Simulation summary

When the exchange reaction YCl3(g) + Al(N(CH3)2)3(g) → Y(N(CH3)2)Cl2(g) + Al(N(CH3)2)2Cl(g) is calculated with ωB97X-D3(BJ), the Y-N bond length in the first product (bond formed by the reaction) is 2.09 Å, the Y–N Mayer bond order in the first product (new bond) is 1.00, the first product's Hirshfeld charge on yttrium is 0.85 e, the length of the new aluminum–chlorine bond in the second reaction product is 2.10 Å, the Al–Cl Mayer bond order in the second product (new bond) is 1.13 and the q(Al) (Hirshfeld, second product) is 0.57 e.